DFT results

When Ba2ZrTiO6 (P4/mmm) (+1% uniaxial strain along [110]) is calculated with DFT-PBE, the mean ε_trans is -0.230 %.

When trigonal Ga5Al3N8 (#156) (+1% [1-100] uniaxial strain) is calculated with DFT-PBEsol, the mean ε_trans is -0.243 %.

When trigonal Tl2LiInCl6 (#164) (+1% [0001] uniaxial strain) is calculated with DFT-PBE, the mean ε_trans is -0.014 %.

We ran DFT-PBE on hexagonal NbTaP2 (#187) (-1% [1-100] uniaxial strain) and found that its mean ε_trans is 0.264 %.

We ran DFT-PBEsol on hexagonal Cs3CuO (#194) (-0.5% [1-100] uniaxial strain) (remark: doubtful) and found that its mean ε_trans is 0.119 %.

We ran DFT-r2SCAN on SiO2 (P6222) (+0.75% uniaxial strain along [1-100]) and found that its mean ε_trans is -0.244 %.

When MgZn2O3 (P63mc) (+1.6% uniaxial strain along [1-100]) is calculated with DFT-PBEsol, the mean ε_trans is -0.588 %.

When tetragonal BaFe2PAs (#107) (+3.6% [110] uniaxial strain) is calculated with DFT-r2SCAN, the mean ε_trans is -0.987 %.

When trigonal TaWS2Se2 (#156) (+0.75% [11-20] uniaxial strain) is calculated with PBE+D3(BJ), the mean ε_trans is -0.134 %.

When hexagonal WMoTe4 (#187) (-0.8% [1-100] uniaxial strain) is calculated with rVV10, the mean ε_trans is 0.186 %.

We ran DFT-PBEsol on tetragonal MnFe6Pt2Pd (#99) (+1% [001] uniaxial strain) and found that its mean ε_trans is -0.416 %.

We ran DFT-PBE on rhombohedral Sn2Si5C2Ge5 (#160) (-1% [0001] uniaxial strain) and found that its mean ε_trans is 0.189 %.

We ran DFT-PBE on Ca3Hf3Al2C2 (P-4m2) (-0.5% uniaxial strain along [110]) and found that its mean ε_trans is 0.097 %.

We ran rev-vdW-DF2 on hexagonal TiMoTe4 (#187) (+2% [1-100] uniaxial strain) and found that its mean ε_trans is -0.515 %.

We ran DFT-PBEsol on TaCuAl10 (R-3) (+1% uniaxial strain along [0001]) and found that its mean ε_trans is -0.368 %.

When tetragonal AgTe2Se (#139) (-1.5% [001] uniaxial strain) is calculated with DFT-r2SCAN, the mean ε_trans is 0.455 %.